According to DFT (r2SCAN), the (131) surface of Sc5ZrN6 in C2/m has a work function φ of 2.42 eV.
At the DFT (r2SCAN) level, the (001) facet of orthorhombic CaNbO3 shows a work function φ of 2.81 eV.
According to r2SCAN+rVV10, the (210) facet of N2OTi6 in P4_2/mnm has a work function φ of 4.04 eV.
According to DFT (r2SCAN), the (21-3) surface of Pt6Si5 in P21/m has a work function φ of 5.10 eV.
At the DFT-PBEsol level, the (100) facet of Heusler Pd2SnY shows a work function φ of 4.08 eV.
According to DFT (r2SCAN), the (211) facet of MoNb3 in Pm-3n has a work function φ of 4.05 eV.
According to DFT (r2SCAN), the (100) facet of NbRh5Ti6 in Immm has a work function φ of 4.31 eV.
At the DFT (r2SCAN) level, the (011) surface of Sc3Co4P4 in Immm shows a work function φ of 3.42 eV.
According to DFT-PBEsol, the (110) facet of N2Zr5 in C2/c has a work function φ of 3.50 eV.
According to DFT (r2SCAN), the (31-3) facet of eta2-AlCu has a work function φ of 4.66 eV.
According to r2SCAN+rVV10, the (001) facet of Co4SmSn6 in I-42m has a work function φ of 4.55 eV.
At the r2SCAN+rVV10 level, the (10-17) surface of Bi2AsTe in R-3m shows a work function φ of 4.11 eV.
According to DFT (r2SCAN), the (021) facet of OZr2 in Pbcn has a work function φ of 3.58 eV.
At the DFT (r2SCAN) level, the (010) facet of AlTi2Zn2 in Cmmm shows a work function φ of 4.48 eV.
At the DFT (r2SCAN) level, the (001) facet of B2HfTa in Pmmn shows a work function φ of 3.97 eV.
At the DFT (r2SCAN) level, the (100) surface of Ti4Ge3Si in P21/m shows a work function φ of 4.03 eV.
According to DFT (r2SCAN), the (041) facet of Ag2BaPd3 in Cmmm has a work function φ of 3.48 eV.
At the DFT (r2SCAN) level, the (100) facet of GeTe8V4 in F-43m shows a work function φ of 5.01 eV.
According to DFT (r2SCAN), the (210) facet of Be2CoIr in Fm-3m has a work function φ of 4.61 eV.
According to DFT (r2SCAN), the (111) surface of Sr2NbO4 in Cmce has a work function φ of 1.87 eV.
At the DFT-PBEsol level, the (310) surface of Ta4MoC4 in I4/m shows a work function φ of 3.82 eV.
According to DFT-PBEsol, the (0001) facet of As2BaCu4 in R-3m has a work function φ of 1.81 eV.
According to DFT (r2SCAN), the (10-14) surface of Hf2Nb2C3 in R-3m has a work function φ of 3.32 eV.
At the DFT (r2SCAN) level, the (210) surface of YPtGe in Pnma shows a work function φ of 3.78 eV.
According to DFT-PBEsol, the (210) facet of AsGa2Se in P4/mmm has a work function φ of 4.70 eV.
At the RPBE level, the (211) facet of tungsten hemiboride (W2B) in I4/mcm shows a work function φ of 4.64 eV.
At the DFT (r2SCAN) level, the (010) surface of LiTa5Ru6 in Immm shows a work function φ of 3.91 eV.
According to r2SCAN+rVV10, the (100) facet of B2C4Ca in Amm2 has a work function φ of 2.67 eV.
According to DFT (r2SCAN), the (101) surface of Zr4CoCu in P4/mcc has a work function φ of 3.55 eV.
At the r2SCAN+rVV10 level, the (112) facet of PbTe2 in I4/mcm shows a work function φ of 4.34 eV.
According to DFT (r2SCAN), the (101) facet of AlCY in Cmcm has a work function φ of 3.57 eV.
At the DFT (r2SCAN) level, the (111) surface of Th2Ge in I4/mcm shows a work function φ of 3.21 eV.